First-principles data

H-passivated Si(100)-2×1 surface made up of H–Si–Si–H dimers, band of the scissor of CH2 bonded to two C (mixed with the antisymmetric deformation of CH3 bonded to C; one mode per cell) at the reacting site after the step Si-H* + Si(nPr)Cl3 → Si-Si(nPr)Cl2* + HCl, slab model with a cell area of 1.2 nm²
functional: PBEsol
remark: not checked against measurements; the product may have lower forms
infrared intensity (per cell, field normal to the surface): 0.0 km/mol

β-Si₃N₄(0001) surface terminated with 6.0 NH₂ and 6.0 NH per nm², band of the rock of CH3 bonded to N (mixed with the antisymmetric deformation of CH3 bonded to N; the highest in wavenumber of 4 such; one mode per cell) at the reacting site after the step N-H* + SiMe2(NMe2)2 → N-SiMe2(NMe2)* + HNMe2, slab model with a cell area of 1.5 nm²
functional: PBEsol
remark: not checked against measurements; the product may have lower forms; rough, from few k-points
infrared intensity (per cell, summed over both in-plane directions): 50 km/mol

amorphous SiO₂ surface model (OH coverage = 4.1 nm⁻²), band of the rock of CH3 bonded to Si (the highest in wavenumber of 3 such; 2 modes per cell) at the reacting site after the step O-H* + SiMe3(NMe2) → O-SiMe2(NMe2)* + CH4, slab model with a cell area of 1.5 nm²
functional: rev-vdW-DF2
remark: not checked against measurements; one small patch, and a learned potential made the glass; the product may have lower forms
infrared intensity (per cell, field normal to the surface): 28 km/mol

H-covered In0.5Ga0.5P(001)-2×2, band of the P-H stretch of PH bonded to Ga, In and P (one mode per cell) at the reacting site before the step PH3(g) + H* → PH2* + H2(g) (at a surface P atom; with one H on each dimer), slab model with a cell area of 1.3 nm²
functional: PBEsol
remark: not checked against measurements; rough, from few k-points
infrared intensity (per cell, summed over both in-plane directions): 3.5 km/mol